PW91 run on trigonal NiRu2Al3 intermetallic [No. 164] finished: density of states N(E) averaged over approximately EF ± 0.4 eV = 0.264 states/eV per atom
DFT (PBEsol) run on Ni2ZnGa, (110) film, about 8 Å thick, with In for the outermost Ga finished: density of states N(E) averaged over approximately EF ± 0.2 eV = 0.553 states/eV per atom